Fr2VOF4·H2O [C2/c] was studied in r²SCAN+U, where its magnetization equals 0.064 T.
Within r2SCAN, Sc2MnNi9 [P4/mmm, no. 123] is found to have a magnetization of 0.54 T and an electron spin polarisation at εF of -54 %.
Within r2SCAN, Ti5MoZn2 [I4/mmm, no. 139] is found to have a magnetization of 0.28 T and an electron spin polarisation at εF of -8 %.
Ni15SnGe4 [P4/mmm] was studied in r2SCAN, where its magnetization equals 0.033 T and its electron spin polarisation at εF equals -41 %.
Within r2SCAN, CaCo4Sb12 [Im-3] is found to have a magnetization of 0.053 T and an electron spin polarisation at εF of 42 %.
CoPtB [Fdd2, no. 43] was studied in r2SCAN, where its magnetization equals 0.27 T and its electron spin polarisation at εF equals -39 %.
Within r2SCAN, NiRhIr2 [I-4m2] is found to have a magnetization of 0.26 T and an electron spin polarisation at εF of -12 %.
Eu(NO3)3 [P2_1/c, no. 14] was studied in r²SCAN+rVV10, where its magnetization equals 0.42 T.
Ba5SrCa2 [Pmc21] was studied in r2SCAN, where its magnetization equals 0.001 T and its electron spin polarisation at εF equals 6 %.
Within r2SCAN, NiPd2Cu [Fm-3m, no. 225] is found to have a magnetization of 0.31 T and an electron spin polarisation at εF of -77 %.
U2PN2 [P-3m1] was studied in r2SCAN, where its magnetization equals 0.42 T and its electron spin polarisation at εF equals 100 %.
Ba6In2O [Fm-3m, no. 225] was studied in r2SCAN, where its magnetization equals 0.015 T and its electron spin polarisation at εF equals 34 %.